DFT results

(100) ScF3 at the fivefold site, reaction Sc* + F* + CF3COOH(g) → Sc(CF3COO)* + HF(g) at a top Sc atom (originally bonded to 5 F), 1.62 nm² surface cell
functional: RPBE//r2SCAN+rVV10
remark: not checked against measurements; includes a rearrangement of the surface
ΔE of ligand uptake: -0.18 eV

amorphous In-Ga-Zn-O (In:Ga:Zn = 2:1:3), O atom (bonded to 1 In and 3 Zn; 2.49 Å from the defect) at an O vacancy holding two H (charge 0; as two H on metals; the missing O was bonded to 3 In and 1 Zn; nearest metals In at 2.0 Å, Zn at 2.3 Å, In at 2.5 Å, In at 2.5 Å and Zn at 2.6 Å)
functional: HSE06 on r2SCAN geometries
remark: such values missed their lab check; a learned potential made the glass
¹⁷O quadrupole coupling C_Q (eQV_zz/h): -3.17 MHz

interstitial H near the interface of HfO2/SiO2 on Si0.75Ge0.25(001) strained to Si, 3.7 Å into the Si0.75Ge0.25 from interface 1, the upper (001) face of Si0.75Ge0.25 against SiO2, bonded to 2 Si at charge +1, bonded to 1 Si at charge -1
functional: HSE06
remark: one site in one model; this method missed its lab check
(0/-1) charge transition level above the VBM of Si0.75Ge0.25: 0.56 eV
conduction band minimum of Si0.75Ge0.25 minus the (0/-1) charge transition level: 0.36 eV
thermodynamic transition level ε(0/-1) relative to the valence band maximum of amorphous SiO2: 4.79 eV
conduction band minimum of amorphous SiO2 minus the (0/-1) charge transition level: 2.69 eV
thermodynamic transition level ε(0/-1) relative to the valence band maximum of amorphous HfO2: 4.02 eV
conduction band minimum of amorphous HfO2 minus the (0/-1) charge transition level: 1.53 eV

HCl/hexagonal La2O3(0001) at 3.3 HCl nm⁻², from the clean surface, 1.20 nm² surface cell
functional: r2SCAN+rVV10
remark: a rebuilt layer, which a real surface needn't reach; from a provisional projection
ICOHP(Cl-La), mean for added Cl bonded to 3 La: -2.21 eV
mean ICOBI per Cl–La bond, added Cl with 3 La neighbors: 0.34

reactant complex of the gas-phase oxidative addition Rh(EtCp) + CH3OH → RhH(CH3O)(EtCp), multiplicity = 3
functional: PBE0-D3(BJ)//ωB97X-D3(BJ)
remark: not checked against measurements
enthalpy at 298 K with respect to the infinitely separated reactants: -64.4 kJ/mol

cubic cobalt monosilicide in P2_13, #198, P bound to the Co vacancy, P coordination: 6 Co + 4 Si, one Si atom shifted from Si site to Co site
functional: RPBE on rescaled r2SCAN geometries
remark: not checked against measurements
interstitial P–vacancy binding energy without zero-point correction (positive = attractive): 3.10 eV
P–vacancy binding energy (relative to interstitial P, positive for attraction, with r2SCAN ZPE correction): 3.11 eV

bare Mo(110), band of the rock of CH3 bonded to In and Mo (mixed with the Mo-C stretch of CH3 bonded to In and Mo; the lower in wavenumber of 2 such; one mode per cell) at the reacting site after the step InMe3 → InMe2* + Me*, 1.1 nm² cell
functional: PBEsol
remark: not checked against measurements; the product may have lower forms
infrared band strength per cell for out-of-plane polarisation: 0.7 km/mol

β-Si3N4 in P63/m, Mg on Si's site next to Si on N's site, charge -2, spin 1/2, on the N site with 3 Si at a mean 1.74 Å, about Cs symmetry, nucleus: Si with 4 N at 1.75 to 1.76 Å, 2.83 Å from the atom with the most spin
functional: PBEsol on HSE06 geometries
local spin population from Voronoi analysis: 0.030 electrons